First-principles data

| Formula | Symmetry | Case | Method | Remark | Result |
|---|---|---|---|---|---|
| otherwise clean silicon (001) surface with 2×1 periodicity and a single carbon atom immediately below the reaction site | - | reaction BH2* → BH* + H* (decomposition of an adsorbed fragment; the group's H moves to a surface Si atom that is three or more bonds from its site, and its B atom bonds to a surface Si atom that is two bonds from its site) at the two atoms of one dimer (Si-BH2 and Si-H), 2.36 nm² surface cell | r2SCAN+rVV10 | this method missed its lab check on barriers; a further reaction gives a lower product; may be too high, as neighbouring dimers tilt alike at a saddle; the surface rearranged as it relaxed | activation energy of the reverse reaction 1.11 eV |
| bare (10-10) facet of hexagonal wurtzite ZnO | - | surface Zn atom (bonded to 3 O, and to N of the adsorbate; 0.1 Å above the adsorbate-free surface's top heavy atom; one of 2 alike) beside the adsorbed product of the step Sn(NMe2)4 → Sn(NMe2)3* + NMe2*, at a coverage of 0.75/nm² | r2SCAN+rVV10 | the product may have lower forms | shortest Zn–O bond length 1.94 angstrom; maximum Zn–O bond length 2.02 angstrom; d(Zn–N_ads) 2.06 angstrom |
| Si0.5Ge0.5(100)-(2×1), with one Cl on each dimer atom | - | etch step (*Si)GeCl3 + Cl2(g) → *SiCl + GeCl4(g) (Cl2 breaking the last Ge-Si back bond; once the site has reacted with 2 Cl2), at the Ge that starts bonded to Cl at 2.18, Cl at 2.18, Cl at 2.19, Cl at 2.77 and Si at 2.53 Å, whose 2.53 Å bond breaks, 1.22 nm² cell | r2SCAN+rVV10 | includes the strain of a crowded layer; its k-points omit Γ, so the gap may be too wide; may include the relief of strain in an etched pit; one random arrangement of the alloy | calculated electronic band gap of the thin slab model at the end of the step, including surface states, with any evolved gas removed 1.52 eV |
| surface reaction SiCl4_ad → SiCl3_ad + Cl_ad on Si-terminated CoSi2(111) in the presence of 5.4 coadsorbed Co per nm² | - | surface cell area 1.12 nm² | rev-vdW-DF2 | this method missed its lab check on clean surfaces' barriers; the program warned about an electronic state; the saddle is mainly another motion than the bond's breaking; it binds differently on the clean surface | transition-state energy relative to that on the clean surface, both referenced to the gas phase -1.43 eV |
| F-43m SiGe with [Mn_Ge] = 1.5×10²¹ cm⁻³ (6.25% of Ge sites) | - | ordered-alloy model without spin-orbit coupling, periodic arrangement of neutral dopant atoms, undoped bulk r2SCAN cell dimensions | r2SCAN meta-GGA | not checked against measurements; its carriers are neither clearly free nor bound | net magnetic moment per dopant 3 Bohr magnetons; μ(Mn) 3.49 Bohr magnetons; magnetic moment on the atoms neighboring Mn -0.33 Bohr magnetons |
| gaseous Mo(OC6H5)(OH)Cl4 | - | - | ωB97X-D3(BJ) | - | molecular dipole moment 3.42 D |
| Al2SbAs | #115 | Ag interstitial, ordered alloy | r2SCAN+rVV10 with HSE06 band edges | a lower state may be missing | highest stable charge state 1 e; lowest stable defect charge state 0.00 e |
| amorphous phase of In-Ga-Zn-O with 3:2:1 cation stoichiometry | - | O atom (bonded to 3 In and 1 Zn; 2.69 Å from the defect) at interstitial H (charge +1; as a hydroxyl; nearest metals In at 2.6 Å, In at 2.6 Å, Ga at 2.6 Å, Ga at 2.7 Å and In at 3.0 Å) | HSE06 on r2SCAN geometries | such values missed their lab check; a learned potential made the glass; the sign means little, as η is near 1 | ¹⁷O quadrupole coupling constant (C_Q) -3.18 MHz |
| zinc-blende gallium antimonide | #216 | Be on the Ga site neighboring a H interstitial, charge 0, C3v symmetry, local vibrational mode: the highest of 4, mainly a stretch of Sb-H | r2SCAN meta-GGA | - | fractional contribution of the defect's hydrogen atom to the kinetic energy of the mode 0.99; angle between ⟨111⟩ and the displacement of the defect H atom 0 degrees |
| 1L-TaOF2 in the NbOI2-type phase | - | after relaxation of an initially polar structure | r2SCAN+rVV10 | not checked against measurements; it has no polar well; another form is lower than the polar one | shortest Ta-O bond distance (Ta coordination number 6) 1.91 angstrom; longest Ta–O bond length (6-fold coordinated Ta) 1.92 angstrom; shortest Ta-F bond distance (Ta coordination number 6) 2.08 angstrom; longest Ta–F bond length (6-fold coordinated Ta) 2.09 angstrom |
| AlClF–Cl bond-breaking step AlCl2F* → AlClF* + Cl* on Al-terminated D023-ZrAl3(110) | - | - | RPBE//rev-vdW-DF2 | this method puts whole depositions too far uphill | reaction energy with each species adsorbed separately -0.02 eV |
| pristine GaAs(110) | - | surface Ga atom (bonded to 3 As, and to O of the adsorbate; 0.3 Å below the adsorbate-free surface's top heavy atom) beside intact adsorbed AlMe2(OiPr), at a coverage of 0.74/nm² | r2SCAN ΔSCF on r2SCAN+rVV10 geometries | its lab check passed, but had no case like this | Ga 2p3/2 binding energy shift relative to the substrate peak 0.03 eV; initial-state term of ΔEB(Ga 2p3/2) relative to the substrate line -0.36 eV; Ga 2p3/2 core-level shift from the substrate line (final-state part only) 0.39 eV |
| alpha-bismuth(III) selenide | - | Co interstitial, chemical potentials referenced to the elemental phases | r2SCAN+rVV10 with HSE06 band edges | a lower state may be missing; not checked against measurements | formation energy with the Fermi level at midgap 0.37 eV; defect charge state q (EF at midgap) 2 e |
| BN (boron nitride) | - | recoiling N atom, hexagonal BN structure, bonded to 3 B, 192-atom cell at 0 K, at r2SCAN+rVV10's lattice, kicked about 3° off [-1010], 3° from pointing at a bonded neighbour, on a line that passes 0.1 Å from the B atom 1.4 Å ahead, one trajectory after a recoil of 88.7 eV | r2SCAN molecular dynamics | - | PKA displacement magnitude Δr(t = 2.27 fs) 0.73 angstrom; PKA displacement magnitude Δr(t = 3.75 fs) 0.94 angstrom; PKA displacement magnitude Δr(t = 5.07 fs) 0.98 angstrom; PKA displacement magnitude Δr(t = 7.7 fs) 0.98 angstrom; PKA displacement magnitude Δr(t = 11.78 fs) 0.89 angstrom; PKA displacement magnitude Δr(t = 17.43 fs) 0.71 angstrom |
| amorphous GaZnO_x (Ga/Zn = 1/1) | - | Ga atom (bonded to 4 O; 2.98 Å from the defect) at interstitial H (charge -1; as H on metal; nearest metals Zn at 1.6 Å, Ga at 1.8 Å, Zn at 2.4 Å, Ga at 3.0 Å and Zn at 3.1 Å) | HSE06 on r2SCAN geometries | such values missed their lab check; a learned potential made the glass; usually not the lowest form at this charge | ⁷¹Ga QCC (C_Q) 13.9 MHz |
| Mo(CH2CHCH2)Cp(CO)2 adsorbed on Mo(321) precovered with 10.8 O per nm² | - | surface cell area 1.67 nm² | rev-vdW-DF2 | an adsorbed state may be short-lived; it may split as it lands | net Bader charge of the adsorbate 0.09 e; ΔΦ_ads -0.54 eV; maximum harmonic vibrational wavenumber of the adsorbate 3160 1/cm |